TaPtSSe3 in P3m1, no. 156 / r2SCAN+SOC / DOS near EF (about ±0.2 eV) 0.368 states/eV per atom
CoSn8 in P-62m, no. 189 / PBEsol (remark: doubtful) / DOS near EF (about ±0.2 eV) 0.510 states/eV per atom